First-principles data

4H-SiC in P63mc, Pt on Si's site, 4H polytype, charge -2, spin 1, on the hexagonal site of Si, about C3v symmetry, nucleus: Si with 4 C at 1.82 to 1.91 Å, 3.1 Å from the atom with the most spin, mean of 3 alike / HSE06 (remark: the ground state is unsure; the isotropic part lacks core polarization) / ²⁹Si isotropic hyperfine coupling constant 4.58 MHz / b(²⁹Si) (A∥ = a + 2b) -0.39 MHz
c-silicon, Ga_Si–Mn_i complex, charge +1, spin 5/2, about C3v symmetry, nucleus: Si with 4 Si at 2.34 to 2.36 Å, 4.86 Å from the atom with the most spin, mean of 3 alike / PBEsol on HSE06 geometries (remark: the isotropic part lacks core polarization) / ²⁹Si isotropic hyperfine coupling constant -3.85 MHz / b(²⁹Si) (A∥ = a + 2b) -1.03 MHz